We ran DFT-PBEsol on In4Ga2As2PSb3 in C2 and found that its energy of mixing from In4Ga2P3Sb3 and In4Ga2As3Sb3 in the C2 structure is -1.093 meV/atom.